Q: What does DFT-LDA give for Pt4B3 (C2/c, monoclinic) (fixed Ni4B3 cell)?
A: The near-Fermi-level density of states (DOS, window half-width ≈ 0.4 eV) is 0.215 states/eV per atom.